r2SCAN on r2SCAN+rVV10 geometries gives a surface Ir atom (bonded to 9 Ir, and to I of the adsorbate; level with the adsorbate-free surface's top heavy atom; one of 3 alike) beside intact adsorbed HfI4 on clean Ir(111) surface (surface coverage 0.98 nm⁻²) (remark: partly dissociated, with a bond stretched by over 18%; at best metastable, as a reacted form is lower) a ground-state Bader charge of Ir of -0.05 e, an atoms-in-molecules (AIM) charge on Ir with the core vacancy present and its charge counted of -0.20 e and a spread of initial-state Ir 4f7/2 binding-energy shifts over like sites (maximum minus minimum) of 0.07 eV.